| formula | symmetry | case | functional | remark | highest zone-center phonon [cm⁻¹] |
|---|---|---|---|---|---|
| ordered PbS0.6Te0.4 | I-4m2 | - | MACE-MPA-0 (machine-learned potential) | without LO-TO splitting | 156 |
| RuPt | P4/nmm | - | DFT (r2SCAN) | without LO-TO splitting | 242 |
| GaIrLiNb | F-43m | - | DFT-PBEsol | without LO-TO splitting | 430 |
| Ag2GaAlO4 | Pnnm | - | DFT-PBEsol | without LO-TO splitting | 711 |
| BaMgZn | P4/nmm | - | DFT-PBEsol | without LO-TO splitting | 219 |
| CuLaOTe | P4/nmm | constrained to the AcCuOTe lattice | vdW-DF2 | doubtful: the cell isn't fully relaxed; without LO-TO splitting | 355 |
| LiCaIrH6 | F-43m | - | MACE-MPA-0 (machine-learned potential) | without LO-TO splitting | 2082 |
| Se2TeZn3 | Imm2 | - | DFT (r2SCAN) | without LO-TO splitting | 216 |
| ordered Ga0.25Sc0.25In0.5N | Cm | (100) plane strained biaxially by -2% | DFT (r2SCAN) | without LO-TO splitting | 645 |
| AlBa2O6Ta | Fm-3m | - | MACE-MPA-0+D3(BJ) (machine-learned potential) | without LO-TO splitting | 762 |
| Sr2IrCu | R3m | - | hybrid DFT (HSE06) | without LO-TO splitting | 210 |
| ordered Mg0.25Hg0.75Se0.75Te0.25 | P3m1 | - | DFT (r2SCAN) | without LO-TO splitting | 275 |
| IrLaPdTi2 | I4mm | - | DFT-PBEsol | without LO-TO splitting | 278 |
| LaMoN3 | Ama2 | - | DFT-PBEsol | without LO-TO splitting | 912 |
| NiOSc2 | R3m | - | hybrid DFT (HSE06) | without LO-TO splitting | 353 |
| CMo2N3Nb2 | Pmm2 | - | DFT-PBEsol | without LO-TO splitting | 653 |
| As2BaMgSr | Cmc21 | - | DFT (r2SCAN) | without LO-TO splitting | 270 |
| S5Sn4 | I4/m | - | MACE-MPA-0 (machine-learned potential) | without LO-TO splitting | 185 |
| CsRbAu2O4 | Amm2 | - | DFT-PBEsol | without LO-TO splitting | 599 |
| Cl2IK | P63/mmc | - | PET-OMAD-S (machine-learned potential) | without LO-TO splitting | 288 |
| Br2Hf2HgI2 | C2/m | constrained to the Ti2HgI2Br2 lattice | DFT (r2SCAN) | without LO-TO splitting | 199 |
| InLaSiZn2 | I4mm | - | PET-OMat-S (machine-learned potential) | without LO-TO splitting | 281 |
| fluorite-type Al2Pt | Fm-3m | - | PET-OMAD-S (machine-learned potential) | without LO-TO splitting | 295 |
| ordered NaLaS0.5Se1.5 | P3m1 | - | DFT-PBEsol | without LO-TO splitting | 239 |